Calculated properties

* hexagonal MgHf4InN2 [P-6m2, #187]: OFR2 (remark: doubtful: it includes the strain energy of another functional's geometry) E_f -1.09 eV per atom
* monoclinic LuTaO4 [C2/m, #12]: MACE-MPA-0 (machine-learned potential) E_f -3.44 eV per atom
* Sc5Al3Ir4Co2Ni2 [Pm]: HSE06 hybrid DFT (remark: doubtful: it includes the strain energy of another functional's geometry) E_f -0.94 eV per atom
* rhombohedral ZnIn4P4S [R3m, #160]: r2SCAN meta-GGA E_f -0.46 eV per atom